Simulation summary

α-cristobalite SiO<sub>2</sub>(101) with a single-silanol density of 4.9 nm⁻², band of the Hf-O stretch of OH bonded to Hf and O (mixed with the skeletal bend at O bonded to Hf and O; one mode per cell) at the reacting site after the step O-HfCl3* + H2O2 → O-HfCl2(OOH)* + HCl (earlier: HfCl4 binds at O-H and loses Cl as HCl), cell covering 1.6 square nanometres by HSE06-D3(BJ) (remark: such values missed their lab check in r2SCAN+rVV10; the product may have lower forms; less sure, as it couples to atoms that were held) → harmonic wavenumber 312 cm-1
clean Al(111), band of the rock of CH3 bonded to Si (mixed with the antisymmetric Si-C stretch of CH3 bonded to Si; the 2nd highest in wavenumber of 3 such; 2 modes per cell) at the reacting site before the step SiMe3* → SiMe2* + Me* (earlier: SiMe3(NMe2) dissociates at its bond to NMe2), cell covering 1.1 square nanometres by PBEsol (remark: such values missed their lab check in r2SCAN+rVV10) → intensity-weighted band center in the harmonic approximation 698 cm-1
bare Mo(110), band of the bend of CH bonded to two C and two Mo (mixed with the C-C stretch of CH bonded to two C and two Mo; the 6th highest in wavenumber of 7 such; 4 modes per cell) at the reacting site before the step C5H5* + H* → CpH (earlier: CpH dissociates at a bond to H), 1.1 nm² cell by PBEsol (remark: such values missed their lab check in r2SCAN+rVV10) → intensity-weighted band center in the harmonic approximation 871 cm-1
fully passivated Si(100)-2×1 with one OH on each dimer atom along one side of the row and one H on each along the other, band of the Si-O stretch of OH bonded to Hf and Si (one mode per cell) at the reacting site before the step O-H* + O-HfCl3* → (O)2HfCl2* + HCl (earlier: HfCl4 binds at O-H and loses Cl as HCl), cell covering 1.2 square nanometres by PBEsol → harmonic wavenumber 702 cm-1
β-Si<sub>3</sub>N<sub>4</sub>(0001) with 6.0 NH<sub>2</sub>/nm² and 6.0 NH/nm², band of the rock of CH3 bonded to N (the higher in wavenumber of 2 such; 3 modes per cell) at the reacting site after the step N-H* + Hf(NMe2)4 → N-Hf(NMe2)3* + HNMe2, cell covering 1.5 square nanometres by PBEsol (remark: such values missed their lab check in r2SCAN+rVV10; the product may have lower forms) → intensity-weighted band center in the harmonic approximation 1211 cm-1
clean Ru(0001), band of the O-C stretch of CH bonded to two C and O (mixed with the C-C stretch of CH3 bonded to C; rock of CH3 bonded to C; one mode per cell) at the reacting site after the step AlMe2(OiPr) → AlMe(OiPr)* + Me*, cell covering 1.0 square nanometres by PBEsol (remark: such values missed their lab check in r2SCAN+rVV10; the product may have lower forms) → harmonic wavenumber 932 cm-1
OH-terminated amorphous InGaZnO<sub>4</sub> (6.9 OH nm⁻²), band of the O-H stretch of weakly hydrogen-bonded OH bonded to In and Zn (one mode per cell) at the reacting site after the step O-H* + O-SiH2(NEt2)* → (O)2SiH2* + HNEt2 (earlier: SiH2(NEt2)2 binds at O-H and loses NEt2 as HNEt2), cell covering 1.2 square nanometres by PBEsol (remark: such values missed their lab check in r2SCAN+rVV10; one small patch, and a learned potential made the glass; the product may have lower forms) → harmonic wavenumber 3509 cm-1
bare Ir(111), band of the symmetric C-H stretch of CH2 bonded to two Ir (one mode per cell) at the reacting site after the step Me* → CH2* + H* (earlier: Me is adsorbed alone), 1.0 nm² cell by r²SCAN+rVV10 (remark: such values missed their lab check in r2SCAN+rVV10; other bonds also changed, which the equation doesn't show; the product may have lower forms) → harmonic wavenumber 2977 cm-1, band position with Morse anharmonic correction 2839 cm-1, harmonic vibrational frequency upon H-to-D isotopic substitution 2155 cm-1
clean Cu(111), band of the skeletal bend at C bonded to Mo and O (mixed with the skeletal bend at Mo bonded to five C and four Cu; the highest in wavenumber of 3 such; 3 modes per cell) at the reacting site after the step Mo(CO)6 → Mo(CO)5* + CO*, cell covering 0.9 square nanometres by rev-vdW-DF2 (remark: such values missed their lab check in r2SCAN+rVV10; the product may have lower forms) → intensity-weighted band center in the harmonic approximation 571 cm-1
zinc-blende ZnS (F-43m), Ag on Zn's site next to interstitial H, charge 0, C3v symmetry, local vibrational mode: the 3rd highest of 4, mostly of atoms other than the defect's H, 2-fold degenerate, in a phonon gap by RPBE at r²SCAN's lattice (remark: its lab check passed, but had no case like this) → harmonic mode frequency ω (64-site supercell, Brillouin zone sampled at one point) 266 cm-1
hydroxylated α-Al<sub>2</sub>O<sub>3</sub>(0001) slab bearing 15.3 bridging OH per square nanometer of surface, band of the Al-O stretch of OH bonded to two Al (one mode per cell) at the reacting site after the step O-H* + SiMe3Cl → O-SiMe3* + HCl, cell covering 1.4 square nanometres by HSE06-D3(BJ) (remark: such values missed their lab check in r2SCAN+rVV10; the product may have lower forms; less sure, as it couples to atoms that were held) → harmonic wavenumber 665 cm-1
wurtzite gallium nitride (P6<sub>3</sub>mc, No. 186), Be<sub>i</sub>–Mg<sub>Ga</sub> center, charge +1, Cs symmetry, local vibrational mode: the 8th highest of 8, mostly of atoms other than the defect's Be, in a phonon gap by r²SCAN (remark: its lab check passed, but had no case like this) → harmonic wavenumber 359 cm-1, harmonic wavenumber (²⁶Mg in place of ²⁴Mg at a Mg 2.26 Å from the defect's Be) 357 cm-1
hydroxylated m-HfO<sub>2</sub>(-111) surface (OH coverage: 2.3 nm⁻² terminal, 2.3 nm⁻² bridging), band of the antisymmetric C-F stretch of CF bonded to C and two F (the lower in wavenumber of 2 such; one mode per cell) at the reacting site after the step OH* + CF3COOH → O2CCF3* + H2O, cell covering 1.3 square nanometres by rev-vdW-DF2 (remark: such values missed their lab check in r2SCAN+rVV10; the product may have lower forms) → harmonic wavenumber 1078 cm-1
cubic gallium phosphide, Si<sub>Ga</sub>–N<sub>P</sub> center, charge -1, Cs symmetry, local vibrational mode: the highest of 8, shared by the defect's N and Si by r²SCAN → harmonic wavenumber 817 cm-1, harmonic mode frequency ω (64-site supercell, Brillouin zone sampled at one point) 816 cm-1, wavenumber ν̃ in the harmonic approximation (Si-30 replacing Si-28 on the defect's Si site) 811 cm-1, harmonic LVM frequency (defect nitrogen as ¹⁵N instead of ¹⁴N) 796 cm-1
fully passivated Ge(100)-2×1 with one SH on each dimer atom along one side of the row and one H on each along the other, band of the S-H stretch of SH bonded to Ge (one mode per cell) at the reacting site before the step S-H* + HfCl4 → S-HfCl3* + HCl, cell covering 1.3 square nanometres by PBEsol → harmonic wavenumber 2580 cm-1
4H-silicon carbide, complex of the C self-interstitial and vanadium incorporated on the Si sublattice, 4H polytype, charge +3, Cs symmetry, local vibrational mode: the 2nd highest of 4 by HSE06 at r²SCAN's lattice (remark: may lie within the host's longitudinal optical band) → harmonic wavenumber 1006 cm-1
bare Rh(111), band of the in-plane vibration of H bonded to three Rh (the higher in wavenumber of 2 such; one mode per cell) at the reacting site before the step F* + H* → HF (earlier: HF dissociates at a bond to H), 1.0 nm² cell by rev-vdW-DF2 (remark: such values missed their lab check in r2SCAN+rVV10) → harmonic wavenumber 761 cm-1
clean W(110), band of the twist of CH2 bonded to C and S (mixed with the rock of CH3 bonded to C; one mode per cell) at the reacting site after the step EtSH → SEt* + H* (EtSH dissociates at a bond to H), cell covering 1.1 square nanometres by rev-vdW-DF2 (remark: such values missed their lab check in r2SCAN+rVV10; the product may have lower forms) → harmonic wavenumber 971 cm-1
wurtzite aluminum nitride (P6<sub>3</sub>mc, No. 186), N<sub>i</sub>–S<sub>N</sub> center, charge 0, Cs symmetry, local vibrational mode: the highest of 2, shared by the defect's S and N by HSE06 at r²SCAN's lattice (remark: may lie within the host's longitudinal optical band) → harmonic mode frequency ω (72-site supercell, Brillouin zone sampled at one point) 958 cm-1